Computed values

r2SCAN predicts that tetragonal Ta2TiSi2 (P4/mbm) has a calculated E_gap of 0.00 eV.
PBEsol gives trigonal ordered In0.75Ga0.25P0.25As0.75 (P3m1) a calculated E_gap of 0.00 eV.
r2SCAN gives cubic Al12Re(001) (Im-3) (film thickness 11.2 Å) a calculated E_gap of 0.00 eV.
r2SCANh gives tetragonal ordered PbS0.25Te0.75 (P4/mmm) a calculated E_gap of 0.84 eV.
AM05 predicts that the (100) surface of Cu4Zn5 (I4/mmm) (7.9 Å film) has a calculated E_gap of 0.00 eV.
HISS gives orthorhombic GaTlO2 (Ima2) a calculated E_gap of 3.70 eV.
HSE06 predicts that a (100) film of SrAuP (about 8 Å thick (on the ordered crystal's own axes), with Ag for the outermost Au) has a calculated E_gap of 0.00 eV.
HISS predicts that the (110) surface of Ta5Mn4Fe (P4/mmm) (4.3 Å film) has a calculated E_gap of 0.00 eV.
optB88-vdW gives a (110) slab of AlRh2Nb (thickness of about 8 Å, with substitution of the outermost Al by Ga) a calculated E_gap of 0.00 eV.
OFR2 predicts that monoclinic NbMgCa4O6 (C2/m) has a calculated E_gap of 0.00 eV.
HSE12s predicts that rhombohedral ordered InAs0.2Sb0.8(11-20) (R-3m) (film thickness 6.3 Å) has a calculated E_gap of 0.00 eV.
HSE06 gives triclinic ordered In0.5Al0.5Se(010) (P-1) (film thickness 20.2 Å) a calculated E_gap of 1.27 eV.